Computed values

r2SCAN+rVV10//rev-vdW-DF2 run on reaction TaCp(CO)3* → Ta(CO)3* + (Cp)* on Si-terminated TaSi2(10-12) (remark: this method puts whole depositions too far uphill; the surface itself rearranges) finished: reaction energy relative to isolated adsorbed species, without coadsorbate interactions = 0.53 eV
RPBE//rev-vdW-DF2 run on surface reaction Ir(C2H5)(CO)3(ads) + H(ads) → Ir(CO)3(ads) + C2H6(ads) on Al/Ir-terminated IrAl(110) finished: reaction barrier referenced to the separately adsorbed reactants = 1.00 eV
r2SCAN-D4//ωB97X-D3(BJ) run on the gas-phase dissociative ionization e⁻ + TiCl3(O2CH) → TiCl2(O2CH) + Cl⁺ + 2 e⁻ (remark: not checked against measurements) finished: 0 K thermochemical threshold energy = 16.66 eV
HSE06 on r2SCAN+rVV10 geometries run on o-ZrO2 (Pca2₁, polar) with 1.56% of O sites vacant and uncompensated, (001)-oriented layer strained +2% along both in-plane axes, Zr32O63 cell (remark: not checked against measurements) finished: calculated VBM–CBM gap (counting any defect levels) = 2.22 eV
transition-state theory on HSE06-D3(BJ)//r2SCAN+rVV10 run on amorphous Si3N4 with 4.3 NH2 and 4.3 NH per nm², carrying the product of Mo(CO)6 → Mo(CO)5* + CO, H2 adsorbed, supercell area 1.16 nm², p_gas = 10 Pa (remark: not checked against measurements; one patch of a glass that a learned potential made; the slab has a lower form) finished: lg θeq for molecular adsorption at 250 °C, with no reactions considered = -7.3
PBE0-D3(BJ) run on gas-phase reaction Al(CH3CH(CH3)O)(N(CH3)2)2 → Al(CH3CH(CH2)O)(N(CH3)2) + HN(CH3)2 (remark: not checked against measurements) finished: enthalpy of reaction at 298 K = 168.8 kJ/mol, ΔrS(298 K, 1 bar) = 161 J/(mol K)
hybrid DFT (HSE06) run on tetragonal SrTiO3 in I4/mcm, Cu on Ti's site, charge -1, spin 1, about C1 symmetry, nucleus: O with 1 Ti at 1.93 Å, 1 Cu at 1.97 Å and 4 Sr at 2.68 to 2.75 Å, 1.97 Å from the atom with the most spin, mean of 3 alike (remark: some of the distortion may be the host's own) finished: ¹⁷O Fermi contact term = -30.8 MHz, ¹⁷O anisotropic hfi parameter (A∥ − a)/2 = -12.8 MHz, e²qQ/h for ¹⁷O = -4.60 MHz, η_EFG = 0.02, integrated spin magnetization in the atom's Voronoi volume = 0.145 electrons, s-orbital spin population in the atom's PAW sphere = 0.008 electrons
PBEsol ΔSCF on r2SCAN+rVV10 geometries run on monoclinic HfO2(-111) hydroxylated to 2.3 bridged and 2.3 terminal OH groups/nm², O atom (bonded to C, and to Hf of the surface) of intact adsorbed butanal, at a coverage of 0.76/nm² (remark: its lab check passed, but had no case like this; a bond of the surface opens) finished: binding energy Eb of the oxygen 1s level with respect to the vacuum level of the surface without adsorbates (calibrated to one measured line) = 535.75 eV, EB(O 1s) − EB(substrate O 1s) = 0.40 eV
LAK ΔSCF on r2SCAN geometries run on TiN(001)/a-HfO2/TiN(001) MIM structure with 5.2 added oxygen atoms per nm², Hf atom (bonded to 7 O at 2.03 to 2.82 Å; 3.0 Å from the defect's centre; 2.8 Å into the amorphous HfO2 from the electrode's outer plane) at F on N's site (in the electrode's outer plane) in a stack (remark: atoms' shifts narrowly missed their lab check; one small model of the interface; the stack has a lower, rebuilt form; includes a wider rearrangement of the stack; atoms move off their sites; a final state screened by an electron from the metal, up to 1 eV under the poorly screened one; the frozen core made Hf's shifts 21% too large in test molecules) finished: change in the same atom's Hf 4f binding energy on introducing the defect = 0.00 eV
r2SCAN + Boltzmann transport with electron-phonon scattering run on LiRh2Ge in #225 (remark: this method missed its lab check) finished: phonon-limited electrical resistivity at 295 K = 3.44 uOhm cm, λ_mfp at 295 K, from ρλ/ρe-ph = 31.9 nm
LAK + Landauer transport run on interstitial C impurity in the Σ23 (5 -14 3)/(-5 -13 6) asymmetric boundary of bcc Mo, misorientation angle 40.5°, 82 sites prescreened with a machine-learned potential, this one at rank 69 from the most stable, 0.66 solute atoms per square nanometre (remark: the same calculation in r2SCAN missed its lab check on pure metals' clean boundaries) finished: RA_doped − RA_clean = 0.037 fΩ m², area-specific resistance = 1.01 fΩ m², mean probability of electron backscattering into the (5 -14 3) grain for incidence from that grain = 54.7 %, mean probability of electron backscattering into the (-5 -13 6) grain for incidence from that grain = 53.9 %, G/A (Landauer) = 0.5360 ×10¹⁵ S/m²
HISS run on oxygen vacancy near the interface of a HfO2/SiO2 bilayer on (001)-oriented Si0.75Ge0.25 strained to the lattice parameter of Si, 2.2 Å into the amorphous SiO2 from interface 1, the upper (001) face of Si0.75Ge0.25 against SiO2, at a site bonded to 2 Si (remark: one site in one model; shallow levels aren't counted) finished: stable charge state for EF from EV to EC in Si0.75Ge0.25 = 0.00 e
ωB97M-V//ωB97X-D3(BJ) run on gas-phase dissociation AlF3(py) → AlF3 + pyridine, py: pyridine (remark: not checked against measurements) finished: bond dissociation energy at 0 K = 1.83 eV
DD-r2SCAN run on silicon, substitutional Cr impurity, total magnetization (μB): 2 for q = 0, 3 for q = -1 (remark: may be a broken-symmetry spin state; such barriers missed their lab check, and real ones can be far lower) finished: electron capture barrier from Marcus theory (initial charge state 0) = 0.01 eV, Marcus barrier height for hole trapping at the defect with charge -1 = 1.04 eV
r2SCAN+rVV10 run on La-substituted wurtzite GaN (33.3% cation-site substitution), cell and ions relaxed to zero stress, single Ga32La16N48 SQS cell finished: cell volume divided by the number of cation sites = 28.14 Å³, c/a ratio = 1.609, average internal parameter u = 0.3803
CCSD(T)//ωB97X-D3(BJ) run on process e⁻ + GaH(OH2) → GaH⁻ + H2O (DEA, gas phase) (remark: not checked against measurements) finished: 0 K thermochemical threshold energy = 0.11 eV